We ran r²SCAN on 2H-CuInO2 in P63/mmc and found that its bulk modulus B is 140 GPa.
When trigonal Zr<sub>30</sub>BeIn<sub>4</sub>Bi<sub>18</sub>N in P31m, No. 157 is calculated with GGA-PBEsol, the total magnetic moment per atom is 0.00 μB per atom.
We ran r²SCAN on monoclinic MgTa<sub>2</sub>C<sub>3</sub> in C2/m, No. 12 and found that its ρ is 10.39 g/cm^3, its energy above the convex hull of competing phases is 112 meV atom⁻¹, its cohesive energy of the solid is 7.09 eV/atom and its Fermi-level density of states is 0.15 per eV per atom.
We ran r²SCAN on monoclinic Ni<sub>2</sub>IrPt<sub>5</sub>Si<sub>8</sub> in Cm, No. 8 (spin-unpolarized) and found that its heat of formation is -0.66 eV/atom.